{"compound": "Pt on Ti's site in amorphous Ti42C17N41", "system": "mean over sites", "method": "r²SCAN", "remark": "a learned potential made the glass", "Bader charge on the Pt atom [e]": 0.28, "VB(Pt) [Å^3]": 16.9, "local moment on the Pt atom [Bohr magnetons]": 0.0, "minimum interatomic distance to Pt [Å]": 2.02}
{"compound": "AlH2F(ads) → AlHF(ads) + H(ads) on the Ru(0001) surface", "method": "harmonic transition-state theory on r2SCAN+rVV10//rev-vdW-DF2", "remark": "the same calculation in rev-vdW-DF2 missed its lab check on barriers", "log10(k_rev/s⁻¹) at 300 °C, per site at unit coverages": 12.7, "base-10 logarithm of the reactive sticking coefficient at 300 °C": 0.0}
{"compound": "amorphous Al2O3 surface with an OH density of 7.2 nm⁻²", "system": "MoO2Cl2 adsorbed on a full inhibitor layer of iodoethane (bound by EtI + H* → C2H5* + HI; 4.5 per nm²), 1.11 nm² cell, gas at 10 Pa", "method": "transition-state theory on optB88-vdW//r2SCAN+rVV10", "remark": "not checked against measurements; one patch of a glass that a learned potential made; the slab has a lower form; with estimated vibrations", "base-10 logarithm of the equilibrium fractional coverage of the intact adsorbate at 400 °C, without reactions": -6.3}
{"compound": "a-InGaZnO (In:Ga:Zn = 3:1:2)", "system": "Zn atom (bonded to 4 O; 3.64 Å from the defect) at an O vacancy (charge +2; the missing O was bonded to 1 In, 1 Ga and 2 Zn; nearest metals Zn at 2.3 Å, In at 2.7 Å, Zn at 2.7 Å, Ga at 2.9 Å and Ga at 3.3 Å)", "method": "r²SCAN", "remark": "not checked against measurements; a learned potential made the glass; without the cell's charged background, about 0.2 eV higher per unit of positive charge; with the core hole its sign may differ", "ΔEB(Zn 1s, initial state) with respect to the pristine-film Zn average [eV]": -0.36, "initial-state chemical shift of the Zn 1s XPS binding energy from the same atom's defect-free value [eV]": -0.10}
{"compound": "SiOCH, modeled as methylated amorphous SiO2 with 2.8 Si-CH3 and 1.4 OH per nm²", "system": "reaction CF3C2H4SH → C3H4F3S* + H* (by S-H scission, opening one of the surface's Si-O bonds), 1.45 nm² cell, gas at 10 Pa", "method": "transition-state theory on ωB97M-V//r2SCAN+rVV10", "remark": "r2SCAN+rVV10 missed its lab check on sticking probabilities; one patch of a glass that a learned potential made; the slab may have a lower form; with estimated vibrations", "log10[k(250 °C)/s⁻¹] for the adsorbed precursor state reacting": -3.3}
{"compound": "a-InGaZnO4 obtained at a quenching rate of 270 K ps⁻¹", "system": "O atom (bonded to 1 Ga and 2 Zn; 3.31 Å from the defect) at an O vacancy (charge +2; the missing O was bonded to 1 Ga and 2 Zn; nearest metals Ga at 2.0 Å, Ga at 3.0 Å, Zn at 3.0 Å, Zn at 3.0 Å and Ga at 3.1 Å)", "method": "HSE06 on r2SCAN geometries", "remark": "such values missed their lab check; a learned potential made the glass; includes a lasting rearrangement of the glass", "¹⁷O QCC (C_Q) [MHz]": 5.98}
{"compound": "clean Si(111)-2×2 with adatoms", "system": "reaction Ga(CH3)3(g) → Ga(CH3)2* + CH3* (dissociative adsorption; Ga(CH3)2 goes to the Si rest atom and CH3 to the Si adatom) at an adatom and the nearest rest atom (bare Si and bare Si), 1.54 nm² cell", "method": "rev-vdW-DF2//r2SCAN+rVV10", "remark": "not checked against measurements", "adsorption energy E_ads of the reactant (negative = exothermic) [eV]": -0.99, "reaction energy relative to the separated reactants [eV]": -2.33}
{"compound": "4H-SiC(0001) with H on all other sites", "system": "reaction C3H8(g) → CH(CH3)2* + H* (dissociative adsorption) at two neighbouring top atoms (bare Si and bare Si), 0.98 nm² cell", "method": "HSE06-D3(BJ)//r2SCAN+rVV10", "remark": "r2SCAN+rVV10 missed its lab check on barriers; a higher saddle may lie on the way; a spin crossing wasn't calculated", "activation barrier from the adsorbed state [eV]": 0.73, "reverse barrier [eV]": 3.04, "overall energy barrier (largest rise from any state to a later one) [eV]": 0.73}
{"compound": "bare Pt(111)", "system": "reaction HfCp2Me2 → Hf(C5H5)Me2* + C5H5* (HfCp2Me2 = bis(cyclopentadienyl)dimethylhafnium), 1.07 nm² cell, gas at 10 Pa", "method": "transition-state theory on r2SCAN+rVV10", "remark": "this method missed its lab check on sticking probabilities; a higher saddle may lie on the way; a lower, reacted state exists; its electronic state is in doubt", "log10(ν / s⁻¹) of the reaction out of the adsorbed state at 250 °C": 12.6, "log10[k(250 °C)/s⁻¹] for the adsorbed precursor state reacting": 12.2}
{"compound": "HCl adsorbed on Mo(110) precovered with 5.3 C per nm²", "system": "1.12 nm² cell", "method": "r2SCAN+rVV10//rev-vdW-DF2", "remark": "the same calculation in rev-vdW-DF2 missed its lab check on clean surfaces; an adsorbed state may be short-lived; the layer has a lower arrangement that the search missed", "surface binding energy of the adsorbate, Eb (negative if bound) [eV]": -0.45, "change in adsorbate binding energy from the clean surface (positive = weakened, negative = strengthened) [eV]": -0.01}
{"compound": "polar orthorhombic (Pca21) HfO2 with Y on 6.25% of the cation sites and Nb on 6.25% of the cation sites", "system": "(001) film at 0% biaxial strain, one quasi-random Hf28Y2Nb2O64 cell", "method": "DFT-LDA", "remark": "not checked against measurements", "unit-cell parameter a [Å]": 5.189, "lattice parameter b [Å]": 4.989, "unit-cell dimension along the c axis [Å]": 5.009}
{"compound": "monoclinic HfO2", "system": "H_i–F_O, charge -1, spin 1/2, on the O site with 3 Hf at a mean 2.08 Å, about C1 symmetry, nucleus: H with 2 Hf at 2.00 to 2.05 Å, 1 F at 2.14 Å and 3 O at 2.20 to 2.25 Å, part of the defect, 3.11 Å from the atom with the most spin", "method": "DD-PBE0 on HSE06 geometries", "remark": "this charge is never the stable one", "¹H isotropic hyperfine coupling constant [MHz]": -0.26, "¹H anisotropic hyperfine constant b (A∥ = a + 2b) [MHz]": 0.92, "spin-up minus spin-down electron count in the atom's Voronoi cell [electrons]": 0.001}
{"compound": "unsupported ultrathin film of alpha-phase Ga2O3 (corundum, R-3c) consisting of 3 cation layers parallel to (11-20)", "system": "indexed on a 5.0 × 5.0 × 13.4 Å cell, bare", "method": "r2SCAN+rVV10", "remark": "not checked against measurements; it may have no barrier to the lower form; only metastable", "mean Bader charge of the cations in cation layer 1, counted inward from the surface and averaged over the two faces [e]": 1.91, "mean Bader charge of the cations in cation layer 2, counted inward from the surface and averaged over the two faces [e]": 1.96}
{"compound": "Ir", "space_group": "Fm-3m", "system": "free-standing 1 nm diameter [100] nanowire, 21 atoms per repeat, 300 K, current along the wire", "method": "PBEsol on rescaled r2SCAN geometries", "remark": "not checked against measurements", "ballistic conductance Gb [G₀]": 8.62, "ballistic electrical conductance divided by cross-section area [×10¹⁵ S/m²]": 0.866, "per-area ballistic conductance ratio (G/A)/(G/A)_bulk": 0.421, "(σ/τ)/(σ/τ)_bulk at equal constant τ": 0.194}
{"compound": "CaAl4", "space_group": "#139", "method": "r²SCAN", "remark": "not checked against measurements", "spin-summed Fermi surface area [Å⁻²]": 15.9, "average Fermi velocity [×10⁵ m/s]": 8.51, "density of states at the Fermi level [states/(eV atom)]": 0.275}
{"compound": "unimolecular decomposition of the free GaCl(NH2)2 cation to Cl + Ga(NH2)2⁺", "method": "ωB97M-V//ωB97X-D3(BJ)", "remark": "not checked against measurements", "dissociation energy D_0 [eV]": 1.83}
{"compound": "gaseous IrS3", "system": "name: iridium trisulfide", "method": "B2GP-PLYP-D3(BJ)//ωB97X-D3(BJ)", "remark": "not checked against measurements; lacks the spin-orbit correction", "AIE (cation rearranges) [eV]": 9.32}
{"compound": "beta-Si3N4", "system": "Si_N–Al_Si, charge +2, C1 symmetry, local vibrational mode: the 3rd highest of 3, mostly of atoms other than the defect's Al, in a phonon gap", "method": "r²SCAN", "remark": "its lab check passed, but had no case like this; may lie within the host's longitudinal optical band", "vibrational frequency in the harmonic approximation [cm-1]": 775}
{"compound": "complex of an O vacancy and 2 substitutional Y (replacing 2 neighboring Hf) close to the amorphous HfO2/amorphous InGaZnO4 interface", "system": "0.0 Å into the amorphous HfO2 from interface 1", "method": "HISS", "remark": "one site in one model; one charge is only metastable; a nearby site is lower; a lower state of another sort isn't counted; includes a wider rearrangement of the stack; the same calculation in HSE06 missed its lab check", "E(0/-1) − EV, with EV of amorphous InGaZnO4 [eV]": 5.49, "E(0/-2) − EV, with EV of amorphous InGaZnO4 [eV]": 4.32}